compound; method; remark; result
C2/m As2Te3 (100) deposited on I4/mmm Sr3Ti2O7 (001); r2SCAN+rVV10 with HSE06 band edges; -; "VBO (As2Te3 − Sr3Ti2O7) 0.505 eV; CBO (As2Te3 − Sr3Ti2O7) -2.28 eV"
Ag (111)/Nb2C (01−12); r2SCAN+rVV10; -; "interfacial cleavage energy 2.41 J/m^2; adhesion energy Wad (capped at twice the metal's surface energy) 2.41 J/m^2; wetting angle θ 18.3 °; interfacial separation 2.01 angstrom"
P-3m1 CaMg2N2(0001) on P42/mnm MgF2(100), fit 2; r2SCAN+rVV10; -; "work of separation (WoS) 0.638 J/m^2; shortest interatomic distance across the interface 2.02 angstrom; interface dipole (ID) -0.842 eV"
Fm-3m KF (100) deposited on P-3m1 CaCd2As2 (0001); r2SCAN+rVV10 with HSE06 band edges; -; "VBO (KF − CaCd2As2) -5.02 eV; CBO (KF − CaCd2As2) 2.47 eV"
P4mm PbTiO3(210) on I4/mcm KN3(001); r2SCAN+rVV10 with HSE06 band edges; -; "VBO (PbTiO3 − KN3) -0.580 eV; CBO (PbTiO3 − KN3) -3.24 eV"
I-42d ZnSnAs2 (110)/Fd-3m Ge (110) junction; r2SCAN+rVV10; -; "work of separation (WoS) 2.02 J/m^2; shortest interatomic distance across the interface 2.40 angstrom; interface dipole (ID) -0.130 eV"
R-3m Bi (01-12) on P42/m PdS (001); r2SCAN+rVV10 with HSE06 band edges; this method failed a lab check: a barrier's change between two metals on one substrate; "φBn -0.0365 eV; φBp 0.918 eV"
I41/amd Sn(100) on P42/mnm GeO2(110); r2SCAN+rVV10 with HSE06 band edges; this method failed a lab check: a barrier's change between two metals on one substrate; "φBn 0.531 eV; φBp 3.22 eV"